First-principles data

* Hf4Zr2CN5 in C2/m, (010) surface, 4.8 Å film: SOGGA (remark: doubtful: it includes the strain energy of another functional's geometry) surface energy per unit area 3.3 J/m2
* Cl6 Cs1 Re1 in R-3, (11-20) slab, 14.0 Å thick film: PET-OMat-S (machine-learned potential) surface energy per unit area 0.0 J/m2
* Mn1 Sn2 Te4 in C2/m, (100) slab, 6.8 Å thick film: MACE-MPA-0 (machine-learned potential) surface energy per unit area 0.3 J/m2
* N1 Nb3 Si1 in Cmcm, (110) slab, 9.4 Å thick film: HSE06 hybrid DFT (remark: doubtful: it includes the strain energy of another functional's geometry) surface energy per unit area 2.5 J/m2
* Bi1 Br1 O2 Sr1 in P2<sub>1</sub>/m, (110) slab, 10.8 Å thick film: HSE06 hybrid DFT surface energy per unit area 0.4 J/m2
* Ga4 O8 Si1 in C2/m, (001) slab, 15.1 Å thick film: r2SCAN+D3(BJ) (remark: doubtful: it includes the strain energy of another functional's geometry) surface energy per unit area 1.8 J/m2
* Cl2 Cu1 F1 Rb1 in I4/mcm, (100) slab, 10.9 Å thick film: PET-MAD-S 1.6 (machine-learned potential) surface energy per unit area 0.2 J/m2
* Pb3Sn2S2Te3 in Cm, (010) surface, 6.5 Å film: GGA-PBEsol surface energy per unit area 0.4 J/m2
* Ga1 O1 in Immm, (100) slab, 9.8 Å thick film: HISS (remark: doubtful: it includes the strain energy of another functional's geometry) surface energy per unit area 1.1 J/m2
* BaCuBi in P-6m2, (11-20) surface, 9.3 Å film: r2SCAN meta-GGA surface energy per unit area 0.6 J/m2
* Ni3 Pt4 Ta2 in C2/m, (001) slab, 22.6 Å thick film: HISS (remark: doubtful: it includes the strain energy of another functional's geometry) surface energy per unit area 2.6 J/m2
* CoPt2Al4 in R-3m, (10-11) surface, 10.7 Å film: r2SCAN+rVV10 (remark: doubtful: it includes the strain energy of another functional's geometry) surface energy per unit area 2.2 J/m2
* Nb5In in P4/mmm, (110) surface, 9.6 Å film: HSE06 hybrid DFT (remark: doubtful: it includes the strain energy of another functional's geometry) surface energy per unit area 2.1 J/m2
* Cd2 Se3 Zn1 in P31m, (10-10) slab, 6.3 Å thick film: GGA-PBEsol surface energy per unit area 0.3 J/m2
* MgHg2SeTe2 in Cm, (010) surface, 6.8 Å film: PET-MAD-S 1.6 (machine-learned potential) surface energy per unit area 0.3 J/m2
* Au2 Ga1 Sb1 in I-42d, (110) slab, 11.2 Å thick film: PET-OMat-S (machine-learned potential) (remark: doubtful: the cells may differ in a second way, such as a distortion that only some of them made, so their differences needn't come from the stated change) surface energy per unit area 0.3 J/m2
* monoclinic double perovskite Sr<sub>2</sub>ScNbO<sub>6</sub>, (010) slab, 8.5 Å thick film: rev-vdW-DF2 (remark: doubtful: it includes the strain energy of another functional's geometry) surface energy per unit area 1.4 J/m2
* Mg2Zn3S5 in Imm2, (100) surface, 7.7 Å film: DFT-LDA (remark: doubtful: it includes the strain energy of another functional's geometry) surface energy per unit area 0.7 J/m2
* Ga3 Ni1 Sr1 in I4mm, (100) slab, 10.7 Å thick film: r2SCAN meta-GGA surface energy per unit area 1.0 J/m2
* TaWMo in Fmm2, (100) surface, 7.9 Å film: GGA-PBEsol surface energy per unit area 3.8 J/m2
* Ca1 Ni4 Sn2 in I4/mcm, (101) slab, 5.4 Å thick film: CHGNet 0.3.0 (machine-learned potential) surface energy per unit area 0.9 J/m2
* Ra2 Sn1 in Fm-3m, (311) slab, 10.2 Å thick film: PET-MAD-S 1.6 (machine-learned potential) surface energy per unit area 0.5 J/m2
* Ni1 Pt2 Si4 in R-3m, (10-11) slab, 9.7 Å thick film: WC (remark: doubtful: it includes the strain energy of another functional's geometry) surface energy per unit area 1.2 J/m2
* Cu1 Mg1 P1 in P6<sub>3</sub>mc, (10-10) slab, 6.8 Å thick film: r2SCAN+rVV10 surface energy per unit area 1.5 J/m2
* Ga2 Ru3 V3 in R3m, (11-20) slab, 10.5 Å thick film: GGA-PBEsol surface energy per unit area 2.5 J/m2
* Ba1 Se3 in Cmcm, (001) slab, 11.7 Å thick film: HSE06 hybrid DFT surface energy per unit area 0.2 J/m2
* Hf1 Nb2 Sn1 in P2<sub>1</sub>/m, (100) slab, 8.5 Å thick film: HSE12 (remark: doubtful: it includes the strain energy of another functional's geometry) surface energy per unit area 2.3 J/m2
* Hf1 Pd1 Sb1 in Pnma, (010) slab, 6.5 Å thick film: r2SCAN meta-GGA surface energy per unit area 1.1 J/m2
* Co1 Pd3 in R-3m, (11-20) slab, 4.0 Å thick film: MEAM (force field) surface energy per unit area 1.8 J/m2
* Cu1 La1 Ni1 Y1 in Amm2, (010) slab, 7.5 Å thick film: GGA-PBEsol surface energy per unit area 1.2 J/m2
* Ag3PTe4 in Pmn21, (100) surface, 17.3 Å film: r2SCAN+SOC (remark: doubtful: it includes the strain energy of another functional's geometry) surface energy per unit area 0.2 J/m2
* NaLi2LaP2 in P-3m1, (11-20) surface, 4.3 Å film: r2SCAN+SOC (remark: doubtful: it includes the strain energy of another functional's geometry) surface energy per unit area 0.8 J/m2